Relaxed structures from a DFT study of interstitial In near the interface of amorphous HfO2 on amorphous In3GaZn2O8

They can include metastable forms and reference structures, such as a clean host or a free molecule. Learned potentials proposed many of the starting structures, and made any amorphous part.

A periodic cell (Ga10Hf40In31O160Zn20, charge +3), relaxed in HSE06:
261
Lattice="11 0 0 0 11 0 0 0 26.6804" pbc="T T T"
O 5.222 3.364 0.022
O 4.34 5.856 0.335
In 1.704 9.242 0.254
O 5.042 10.997 0.512
Ga 0.81 4.081 0.743
O 3.469 8.32 0.726
In 9.631 1.825 0.939
O 10.467 5.381 0.906
Zn 4.976 1.805 1.124
O 0.443 7.745 1.1
O 7.032 5.387 1.405
Zn 6.905 7.449 1.424
O 7.401 9.68 1.47
O 8.872 7.386 1.601
In 9.58 9.422 1.776
In 1.852 0.921 1.912
O 0.581 2.588 1.915
O 1.925 5.085 1.93
O 0.656 10.191 1.881
Zn 5.738 4.123 2.027
In 4.791 9.539 1.971
In 3.608 6.57 2.1
Zn 7.177 0.437 2.256
In 8.866 5.258 2.333
O 6.405 2.285 2.427
Ga 0.705 6.443 2.406
O 9.216 0.418 2.459
O 3.5 2.108 2.463
O 5.345 7.654 2.749
O 9.146 3.205 2.764
O 3.04 10.399 2.957
Zn 2.994 3.825 3.191
O 4.589 5.026 3.338
O 2.07 7.341 3.327
O 5.676 10.73 3.536
O 10.469 5.946 3.652
In 1.453 9.241 3.687
Zn 4.102 0.841 3.902
Zn 7.647 2.496 3.864
O 10.217 9.105 3.905
In 10.95 3.314 3.973
O 7.901 5.613 4.242
O 0.58 1.245 4.354
In 9.846 0.116 4.502
In 5.751 6.521 4.537
In 9.181 7.381 4.596
O 1.787 3.984 4.661
O 7.904 0.673 4.826
O 7.227 8.069 4.838
In 6.508 9.884 5.237
O 3.403 1.254 5.606
O 6.995 3.094 5.622
O 9.746 3.646 5.648
O 3.771 6.925 5.677
Ga 8.054 4.627 5.828
O 1.723 9.379 5.783
In 2.513 5.286 6.048
In 1.434 0.893 6.251
O 6.291 5.529 6.267
O 4.671 9.678 6.401
O 9.859 7.744 6.532
Ga 3.242 8.482 6.491
O 10.46 10.977 6.587
Zn 5.429 3.593 6.722
In 7.561 1.376 6.765
Ga 4.234 0.383 7.011
Zn 0.106 9.14 6.952
O 7.343 10.324 7.098
O 3.727 4.202 7.29
O 0.987 5.385 7.428
O 5.562 1.574 7.469
In 10.572 3.86 7.588
O 8.726 5.125 7.575
O 0.663 2.09 7.925
Ga 9.128 6.898 7.93
O 2.662 0.216 7.966
Zn 6.165 6.179 8.006
O 8.848 2.234 8.085
O 2.676 8.088 8.229
In 10.084 0.574 8.673
O 6.164 4.196 8.656
O 7.526 7.49 8.697
Zn 1.455 6.593 8.875
In 6.876 9.567 8.941
O 0.191 9.686 8.943
Zn 2.079 1.867 9.194
In 4.163 4.451 9.296
O 10.421 6.871 9.267
In 7.976 3.67 9.396
Zn 5.457 1.459 9.452
In 2.41 9.729 9.509
O 5.08 10.544 9.543
O 5.179 6.469 9.69
O 8.591 10.425 9.72
O 3.84 2.47 9.825
O 9.966 4.14 9.866
O 2.642 5.571 10.179
Ga 10.599 8.581 10.333
O 7.016 2.16 10.498
O 1.946 0.4 10.636
O 10.045 1.339 10.695
O 1.361 7.883 10.725
Ga 9.797 5.83 10.779
In 6.933 7.012 10.847
In 3.735 7.186 11.007
O 6.518 8.996 11.032
O 1.539 2.959 11.129
O 7.971 5.226 11.239
O 9.161 7.616 11.24
In 8.256 0.544 11.449
O 3.488 9.175 11.431
Ga 5.107 10.11 11.491
In 10.559 3.064 11.731
Zn 0.447 0.344 11.844
In 3.157 1.741 11.785
O 5.074 0.945 12.003
In 2.049 4.722 12.037
O 10.843 9.543 12.053
O 4.155 3.923 12.204
O 10.866 5.178 12.17
In 6.056 2.819 12.262
O 5.396 6.802 12.444
In 1.472 8.291 12.796
O 2.808 6.449 13.007
O 7.575 1.749 13.134
In 9.219 8.575 13.111
O 8.069 10.25 13.099
O 10.771 1.555 13.21
Ga 4.677 5.337 13.337
Zn 7.952 5.3 13.273
O 5.316 9.927 13.547
O 2.532 0.891 13.556
O 6.314 4.349 13.668
O 10.837 7.399 13.815
O 1.309 3.89 13.915
O 7.788 7.244 13.908
Zn 5.985 8.098 13.862
Hf 6.634 0.374 14.323
O 9.292 4.523 14.388
Hf 0.077 5.503 14.433
Zn 3.518 10.38 14.35
O 2.398 8.707 14.607
Zn 9.838 0.776 14.816
Hf 1.264 1.981 14.755
O 5.28 1.946 15.022
O 4.358 5.365 15.144
O 0.571 10.975 15.436
O 8.237 0.188 15.536
Hf 3.255 7.101 15.562
O 5.066 8.065 15.599
O 10.53 2.461 15.709
Zn 8.366 6.76 15.695
Hf 5.873 3.869 15.752
O 1.567 5.969 15.831
O 2.542 2.428 16.236
O 10.066 5.935 16.247
O 7.536 2.71 16.311
O 3.19 10.742 16.277
O 5.935 10.835 16.253
O 7.074 5.376 16.365
Hf 9.258 3.84 16.463
Hf 1.433 9.79 16.763
Hf 4.428 1.242 16.858
O 7.723 7.986 17.031
Hf 5.884 8.975 17.236
O 4.81 3.379 17.325
O 2.63 7.922 17.318
Hf 7.849 0.892 17.398
O 10.88 8.292 17.391
O 0.176 4.141 17.605
Hf 0.662 6.382 17.681
O 9.557 10.699 17.752
Hf 2.043 3.329 17.939
O 8.675 4.658 18.22
O 9.289 2.109 18.251
O 6.006 1.277 18.375
Hf 7.114 6.016 18.364
O 5.367 7.392 18.392
Hf 9.123 8.818 18.382
O 4.564 9.909 18.545
O 7.286 10.018 18.543
O 1.358 10.71 18.507
O 3.425 1.92 18.68
O 2.227 5.204 18.695
O 0.943 2.154 19.139
Hf 10.541 0.594 19.296
O 6.016 4.829 19.343
Hf 5.303 3.004 19.496
Hf 10.093 3.701 19.463
O 10.727 5.907 19.507
O 8.38 7.191 19.486
Hf 3.698 8.167 19.45
O 1.583 7.744 19.767
O 10.08 9.482 20.033
Hf 2.566 0.715 20.129
Hf 5.941 10.714 20.064
O 6.888 2.478 20.537
O 4.571 1.062 20.747
O 9.882 1.972 20.722
O 8.753 4.529 20.731
Hf 1.586 5.809 20.661
O 3.686 6.556 20.67
O 2.777 9.745 20.762
O 5.123 9.034 20.923
O 0.698 0.208 21.027
O 0.537 4.021 21.029
O 4.353 3.703 21.186
Hf 9.34 6.366 21.162
Hf 0.77 9.091 21.222
O 7.395 10.67 21.372
O 2.35 1.959 21.741
O 0.158 6.99 21.883
Hf 7.535 3.532 22.03
Hf 0.367 2.177 22.111
O 8.077 7.628 22.089
Hf 4.426 5.502 22.277
O 6.442 5.24 22.394
O 2.295 5.646 22.551
Hf 3.942 9.156 22.624
Hf 4.202 2.175 22.697
Hf 8.269 9.54 22.653
O 2.012 8.56 22.831
O 10.281 9.41 22.804
O 4.232 0.056 23.128
O 8.877 5.377 23.078
O 6.241 2.385 23.272
O 8.953 2.637 23.277
O 4.85 7.394 23.283
O 0.637 0.702 23.73
O 4.084 4.057 23.686
O 0.472 3.281 23.829
Hf 7.272 6.623 23.792
Hf 1.371 6.875 23.84
O 7.32 8.676 24.245
O 8.66 10.923 24.231
O 3.265 1.848 24.607
Hf 9.747 4.225 24.555
Hf 7.591 1.695 24.659
Hf 10.546 10.267 24.695
O 3.751 9.209 24.84
O 6.156 0.223 24.942
O 10.946 5.928 24.916
O 5.766 5.82 24.997
O 2.834 6.306 25.049
O 0.606 8.516 25.235
Hf 4.144 0.115 25.266
Hf 1.202 1.917 25.275
O 8.047 3.509 25.471
O 8.419 6.258 25.482
Hf 3.85 4.392 25.649
Hf 4.513 7.42 25.597
Hf 7.312 9.906 26.063
O 10.875 0.585 26.199
O 10.601 3.122 26.199
O 9.316 9.164 26.218
O 2.165 3.535 26.29
Zn 6.885 4.811 26.257
Hf 10.039 7.123 26.371
O 2.389 0.297 26.512
O 6.072 8.316 26.523
O 7.975 0.959 26.609

A periodic cell (Ga10Hf40In31O160Zn20, charge +3), relaxed in HSE06:
261
Lattice="11 0 0 0 11 0 0 0 26.6804" pbc="T T T"
O 4.365 5.788 0.326
In 1.726 9.25 0.264
O 5.059 0.024 0.533
Ga 0.848 4.072 0.746
O 3.482 8.293 0.733
In 9.67 1.818 0.938
O 10.531 5.397 0.92
Zn 5.039 1.883 1.073
O 0.43 7.784 1.134
O 7.029 5.331 1.426
Zn 6.927 7.422 1.408
O 7.458 9.646 1.463
O 8.881 7.356 1.609
In 9.638 9.402 1.789
In 1.91 0.935 1.932
O 0.618 2.596 1.925
O 0.725 10.203 1.93
O 1.959 5.059 1.967
In 4.839 9.522 1.956
In 3.663 6.529 2.088
Zn 7.218 0.426 2.175
In 8.897 5.267 2.321
O 3.558 2.155 2.424
Zn 5.904 4.12 2.354
Ga 0.742 6.445 2.402
O 9.257 0.416 2.471
O 6.423 2.276 2.477
O 9.184 3.217 2.754
O 5.385 7.629 2.762
O 3.119 10.415 2.982
Zn 3.003 3.816 3.248
O 2.135 7.311 3.316
O 4.613 5.019 3.452
O 5.782 10.711 3.519
O 10.51 5.918 3.659
In 1.56 9.214 3.72
Zn 4.239 0.873 3.824
Zn 7.782 2.392 3.868
O 10.278 9.091 3.905
In 10.992 3.401 3.979
O 7.902 5.619 4.243
O 0.66 1.329 4.338
In 9.97 0.121 4.501
In 5.796 6.529 4.582
In 9.236 7.375 4.628
O 1.853 3.984 4.777
O 8.022 0.652 4.886
O 7.26 8.036 4.966
In 6.609 9.904 5.251
O 3.55 1.459 5.498
O 7.034 3.064 5.574
O 9.789 3.671 5.651
Ga 8.086 4.615 5.826
O 3.938 6.895 5.843
O 1.847 9.149 5.799
In 1.536 1.217 6.234
In 2.594 5.294 6.175
O 6.271 5.402 6.32
Zn 5.326 3.474 6.433
O 4.734 9.747 6.352
O 10.669 0.004 6.54
O 9.883 7.833 6.537
Ga 3.381 8.477 6.601
In 7.608 1.396 6.82
Ga 4.275 0.466 6.881
Zn 0.262 9.129 6.939
O 7.388 10.364 7.141
O 5.581 1.651 7.427
O 3.881 4.2 7.381
O 8.72 5.219 7.495
O 1.042 5.468 7.492
In 10.535 3.979 7.649
O 2.709 0.313 7.8
Zn 6.079 6.474 7.805
O 0.77 2.259 7.919
Ga 9.055 6.989 7.896
O 9.032 2.22 8.009
O 3.006 8.088 8.431
In 10.304 0.493 8.582
O 7.448 7.623 8.622
O 0.536 9.67 8.867
Zn 1.364 6.633 8.994
In 7.045 9.804 9.061
O 10.306 6.927 9.245
Zn 5.399 1.437 9.425
Zn 1.902 2.054 9.441
In 4.292 4.361 9.403
In 2.639 9.951 9.43
O 5.293 6.306 9.55
O 7.266 0.926 9.744
In 8.179 3.072 9.7
O 9.11 9.961 9.709
O 4.843 10.523 9.665
O 9.963 4.169 9.849
O 3.781 2.415 9.886
O 6.191 3.526 9.939
O 2.713 5.532 10.179
Ga 10.525 8.696 10.24
O 10.286 1.278 10.525
In 3.743 7.285 10.583
O 2.129 0.468 10.728
O 1.223 7.71 10.725
Ga 9.75 5.866 10.785
In 6.965 7.04 10.782
O 6.54 9.047 11.002
In 8.543 0.382 11.308
O 1.478 2.957 11.251
O 7.97 5.325 11.329
O 9.121 7.651 11.275
O 3.428 9.09 11.46
Ga 5.072 10.07 11.512
O 8.264 2.535 11.824
In 10.421 3.053 11.837
Zn 0.604 0.357 11.862
In 3.313 1.862 11.905
In 6.229 3.117 12.005
In 1.976 4.787 12.027
O 10.855 9.586 12.036
O 4.087 3.953 12.205
O 10.831 5.206 12.178
O 5.454 1.147 12.289
O 5.278 6.819 12.316
In 1.456 8.239 12.719
In 9.191 8.662 13.083
O 8.047 10.482 13.078
O 10.727 1.468 13.208
Ga 4.608 5.376 13.285
Zn 7.948 5.406 13.287
O 2.649 6.401 13.259
O 5.179 9.895 13.46
O 2.569 0.948 13.582
O 6.305 4.378 13.649
O 10.774 7.458 13.835
Zn 5.859 8.039 13.816
O 1.207 3.873 13.929
O 7.727 7.38 13.922
Hf 6.369 0.395 14.263
O 9.265 4.582 14.406
Hf 0.06 5.562 14.421
Zn 3.372 10.342 14.371
O 2.284 8.726 14.593
Hf 1.174 1.998 14.739
Zn 9.776 0.71 14.825
O 5.292 2.001 15.042
O 4.342 5.374 15.105
O 8.038 0.444 15.437
O 0.487 10.95 15.412
Hf 3.146 7.061 15.456
O 4.96 8.044 15.556
O 10.449 2.442 15.713
Zn 8.35 6.827 15.684
Hf 5.831 3.955 15.753
O 1.523 5.906 15.885
O 5.714 10.738 16.055
O 2.486 2.438 16.213
O 10.038 5.997 16.25
O 3.077 10.775 16.287
O 7.504 2.848 16.355
O 7.011 5.474 16.358
Hf 9.258 3.91 16.451
Hf 1.355 9.777 16.749
Hf 4.327 1.281 16.811
O 7.662 8.033 17.018
Hf 5.802 8.965 17.18
O 4.723 3.435 17.299
O 2.508 7.91 17.268
Hf 7.816 1.009 17.372
O 10.795 8.328 17.401
O 0.133 4.16 17.604
Hf 0.639 6.445 17.693
O 9.49 10.751 17.694
Hf 2.002 3.364 17.915
O 8.646 4.708 18.215
O 5.938 1.298 18.26
O 9.244 2.145 18.27
Hf 7.083 6.047 18.357
O 5.305 7.401 18.361
Hf 9.043 8.874 18.37
O 4.509 9.91 18.511
O 7.21 10.08 18.468
O 1.292 10.72 18.498
O 3.377 1.936 18.649
O 2.189 5.215 18.715
O 0.905 2.179 19.126
Hf 10.493 0.618 19.273
O 5.992 4.835 19.327
Hf 5.259 3.018 19.447
Hf 3.647 8.175 19.424
Hf 10.065 3.733 19.461
O 10.693 5.916 19.515
O 8.344 7.234 19.481
O 1.532 7.753 19.743
O 10.032 9.536 20.009
Hf 5.896 10.709 20.024
Hf 2.518 0.722 20.093
O 6.85 2.447 20.477
O 4.533 1.061 20.701
O 9.845 1.994 20.723
O 8.713 4.547 20.73
Hf 1.552 5.818 20.661
O 3.653 6.576 20.658
O 2.732 9.754 20.74
O 5.077 9.038 20.89
O 0.658 0.228 21.012
O 0.505 4.034 21.037
O 4.339 3.703 21.153
Hf 9.312 6.384 21.155
Hf 0.73 9.11 21.204
O 7.341 10.636 21.349
O 2.326 1.962 21.715
O 0.132 7.012 21.877
Hf 7.503 3.492 21.987
Hf 0.345 2.182 22.097
O 8.049 7.639 22.094
Hf 4.423 5.508 22.241
O 6.441 5.218 22.395
O 2.286 5.662 22.544
Hf 3.919 9.158 22.608
Hf 4.178 2.167 22.663
Hf 8.228 9.55 22.664
O 1.983 8.585 22.821
O 10.243 9.423 22.794
O 4.235 0.053 23.114
O 8.896 5.4 23.08
O 6.22 2.365 23.248
O 8.909 2.645 23.279
O 4.818 7.392 23.269
O 4.061 4.059 23.637
O 0.616 0.699 23.723
O 0.451 3.272 23.826
Hf 7.294 6.601 23.803
Hf 1.373 6.887 23.836
O 7.312 8.66 24.266
O 8.639 10.931 24.254
O 3.235 1.835 24.566
Hf 9.736 4.231 24.553
Hf 7.555 1.717 24.68
Hf 10.536 10.263 24.688
O 3.764 9.214 24.843
O 6.158 0.209 24.948
O 10.959 5.927 24.915
O 5.779 5.824 24.993
O 2.832 6.32 25.053
O 0.614 8.519 25.244
Hf 4.151 0.126 25.264
Hf 1.197 1.913 25.262
O 8.064 3.513 25.497
O 8.439 6.254 25.497
Hf 3.864 4.354 25.604
Hf 4.514 7.406 25.583
Hf 7.324 9.892 26.063
O 10.88 0.574 26.201
O 10.618 3.128 26.207
O 9.329 9.154 26.22
O 2.187 3.518 26.284
Zn 6.791 4.716 26.291
O 5.287 3.222 26.42
Hf 10.057 7.118 26.364
O 2.404 0.299 26.517
O 7.964 0.963 26.648
O 6.056 8.321 26.552

A periodic cell (Ga10Hf40In31O160Zn20, charge +1), relaxed in HSE06:
261
Lattice="11 0 0 0 11 0 0 0 26.6804" pbc="T T T"
O 4.338 5.794 0.324
In 1.701 9.243 0.268
O 5.028 0.043 0.523
O 3.464 8.297 0.705
Ga 0.813 4.083 0.755
O 10.481 5.394 0.913
In 9.631 1.83 0.956
Zn 5.021 1.896 1.096
O 0.407 7.777 1.115
O 7.011 5.337 1.416
Zn 6.887 7.417 1.415
O 7.403 9.676 1.463
O 8.845 7.372 1.564
In 9.577 9.416 1.788
In 1.871 0.946 1.892
O 0.577 2.593 1.917
O 1.92 5.088 1.947
In 4.811 9.535 1.942
O 0.655 10.222 1.88
In 3.619 6.545 2.086
Zn 7.175 0.435 2.254
In 8.872 5.284 2.337
O 3.517 2.162 2.414
Zn 5.883 4.153 2.379
Ga 0.706 6.463 2.411
O 9.197 0.425 2.479
O 6.41 2.308 2.473
O 5.342 7.645 2.738
O 9.142 3.222 2.759
O 3.058 10.416 2.901
Zn 2.975 3.828 3.243
O 2.085 7.378 3.273
O 4.562 5.046 3.411
O 5.704 10.734 3.514
O 10.465 5.975 3.66
In 1.469 9.27 3.679
Zn 4.136 0.858 3.83
Zn 7.715 2.458 3.921
O 10.205 9.106 3.883
In 10.93 3.343 4.008
O 7.875 5.635 4.221
O 0.553 1.28 4.339
In 9.848 0.108 4.533
In 5.7 6.594 4.608
O 1.768 4.013 4.702
In 9.18 7.393 4.651
O 7.223 8.102 4.836
O 7.912 0.685 4.889
In 6.535 9.927 5.266
O 3.351 1.335 5.473
O 6.984 3.104 5.629
O 3.74 6.913 5.642
O 9.712 3.633 5.661
O 1.752 9.352 5.737
Ga 8.024 4.66 5.828
In 2.483 5.282 6.154
In 1.395 1.065 6.257
O 6.263 5.547 6.28
O 4.642 9.724 6.279
O 9.867 7.877 6.541
Ga 3.26 8.476 6.471
O 10.489 0.018 6.576
Zn 5.422 3.606 6.751
Ga 4.164 0.427 6.852
In 7.525 1.411 6.86
Zn 0.214 9.186 6.973
O 7.361 10.343 7.136
O 5.489 1.548 7.411
O 3.726 4.209 7.356
O 8.74 5.29 7.454
O 0.945 5.414 7.502
In 10.442 3.924 7.684
O 2.645 0.323 7.872
Ga 9.127 7.017 7.939
O 0.643 2.176 7.952
O 8.874 2.255 8.128
Zn 6.345 6.102 8.082
O 2.739 8.082 8.199
O 6.25 4.129 8.61
In 10.142 0.546 8.671
O 7.519 7.572 8.726
Zn 1.44 6.667 8.939
O 0.426 9.757 8.871
In 6.968 9.728 9.036
Zn 2.063 1.923 9.227
O 10.383 6.934 9.288
Zn 5.26 1.22 9.416
In 4.266 4.456 9.357
In 2.549 9.787 9.459
O 4.738 10.291 9.566
In 7.8 3.264 9.705
O 7.116 0.822 9.797
O 3.865 2.473 9.814
O 5.253 6.437 9.751
O 9.041 9.943 9.764
O 9.818 4.147 9.878
O 2.69 5.594 10.197
Ga 10.522 8.732 10.267
O 2.048 0.435 10.653
O 10.007 1.266 10.68
O 1.368 7.932 10.661
Ga 9.752 5.867 10.796
In 6.986 7.124 10.885
In 3.768 7.207 11.002
O 1.522 2.98 11.11
O 6.568 9.144 11.081
O 9.196 7.647 11.315
In 8.311 0.22 11.418
O 7.98 5.372 11.352
Ga 5.043 10.137 11.526
In 10.517 3.052 11.651
O 3.467 9.121 11.677
Zn 0.533 0.365 11.827
In 3.226 1.845 11.82
O 5.124 0.989 11.96
In 6.306 2.889 11.986
In 2.033 4.761 12.035
O 10.895 9.583 12.09
O 4.08 3.953 12.2
O 10.863 5.167 12.165
O 5.395 6.824 12.481
In 1.526 8.336 12.739
O 7.618 1.641 13.008
O 2.758 6.481 13.118
O 10.804 1.588 13.174
In 9.313 8.526 13.183
O 8.15 10.179 13.206
Ga 4.728 5.289 13.311
Zn 7.926 5.325 13.3
O 2.562 0.926 13.561
O 5.338 9.966 13.582
O 6.318 4.272 13.667
O 10.922 7.392 13.848
O 1.327 3.897 13.929
Zn 5.997 8.12 13.889
O 7.79 7.263 13.97
Hf 6.636 0.425 14.289
Zn 3.511 10.383 14.333
O 9.281 4.552 14.422
Hf 0.092 5.49 14.425
Zn 9.822 0.79 14.72
Hf 1.261 1.997 14.734
O 2.347 8.754 14.654
O 5.286 1.936 15.058
O 4.373 5.358 15.12
O 0.551 10.986 15.419
O 8.234 0.273 15.525
Hf 3.222 7.072 15.468
O 5.024 8.063 15.608
O 10.523 2.469 15.694
Hf 5.869 3.874 15.733
Zn 8.38 6.747 15.721
O 1.577 5.918 15.863
O 2.536 2.427 16.236
O 7.537 2.74 16.331
O 10.085 5.945 16.268
O 3.196 10.752 16.277
O 5.958 10.834 16.272
O 7.047 5.393 16.38
Hf 9.271 3.846 16.458
Hf 1.441 9.782 16.699
Hf 4.434 1.243 16.852
O 7.705 7.99 17.04
Hf 5.865 8.976 17.22
O 4.805 3.389 17.329
O 2.595 7.881 17.297
Hf 7.838 0.899 17.385
O 10.864 8.304 17.384
O 0.171 4.13 17.622
Hf 0.685 6.415 17.674
O 9.533 10.696 17.747
Hf 2.039 3.333 17.928
O 8.664 4.658 18.226
O 9.293 2.104 18.256
O 5.998 1.279 18.38
Hf 7.098 6.016 18.363
O 5.357 7.399 18.404
Hf 9.108 8.818 18.376
O 4.545 9.909 18.544
O 1.351 10.7 18.482
O 7.274 10.015 18.559
O 3.42 1.928 18.679
O 2.226 5.196 18.717
O 0.947 2.146 19.14
Hf 10.542 0.589 19.27
O 6.008 4.835 19.364
Hf 3.675 8.164 19.421
Hf 5.292 3.006 19.479
Hf 10.084 3.7 19.456
O 10.721 5.907 19.51
O 8.369 7.19 19.489
O 1.56 7.739 19.756
O 10.069 9.48 20.03
Hf 2.554 0.705 20.1
Hf 5.934 10.709 20.058
O 6.873 2.475 20.539
O 4.557 1.057 20.739
O 9.878 1.964 20.721
O 8.748 4.524 20.739
Hf 1.57 5.804 20.652
O 3.67 6.567 20.663
O 2.764 9.735 20.752
O 5.112 9.035 20.924
O 0.691 0.201 21.015
O 0.527 4.018 21.033
O 4.334 3.703 21.169
Hf 9.33 6.365 21.152
Hf 0.756 9.091 21.212
O 7.37 10.668 21.392
O 2.339 1.949 21.721
O 0.142 6.997 21.886
Hf 7.521 3.525 22.029
Hf 0.363 2.171 22.097
O 8.072 7.626 22.099
Hf 4.418 5.506 22.251
O 6.433 5.235 22.399
O 2.285 5.658 22.544
Hf 3.932 9.159 22.615
Hf 4.184 2.171 22.675
Hf 8.249 9.538 22.667
O 1.997 8.574 22.833
O 10.261 9.417 22.806
O 4.226 0.058 23.124
O 8.873 5.372 23.077
O 6.218 2.385 23.27
O 8.918 2.635 23.296
O 4.822 7.389 23.281
O 4.052 4.063 23.65
O 0.616 0.7 23.724
O 0.448 3.276 23.823
Hf 7.28 6.607 23.806
Hf 1.36 6.883 23.833
O 8.637 10.926 24.249
O 7.308 8.663 24.259
O 3.225 1.846 24.574
Hf 9.727 4.232 24.566
Hf 7.555 1.712 24.68
Hf 10.53 10.269 24.697
O 3.767 9.218 24.841
O 6.148 0.208 24.942
O 10.946 5.928 24.915
O 5.77 5.822 25
O 2.818 6.317 25.046
O 0.599 8.522 25.239
Hf 4.136 0.132 25.266
Hf 1.179 1.921 25.265
O 8.045 3.518 25.493
O 8.429 6.252 25.478
Hf 3.841 4.354 25.615
Hf 4.501 7.405 25.585
Hf 7.306 9.903 26.065
O 10.853 0.596 26.195
O 10.596 3.133 26.206
O 9.309 9.168 26.217
O 2.162 3.519 26.298
Zn 6.765 4.702 26.296
O 5.262 3.222 26.422
Hf 10.03 7.125 26.367
O 2.371 0.294 26.493
O 6.048 8.321 26.538
O 7.955 0.969 26.631
